PBEsol run on Hf1 N2 Zr1 (P6_3/mmc, #194) finished: electronic density of states near the Fermi level (within about 0.2 eV) = 0.103 states/eV per atom, shear modulus (VRH average) = 188.4 GPa, aggregate Young's modulus Y (VRH) = 458.8 GPa, second-order elastic constant C11 = 523.2 GPa, second-order elastic constant C12 = 135.2 GPa, second-order elastic constant C13 = 153.6 GPa